DFT results

Crystal & Space group & Theory & ΔE$_f$ [eV/atom] \\
\hline
La2PdGe3 & Fmmm & DFT-r2SCAN & -0.98 \\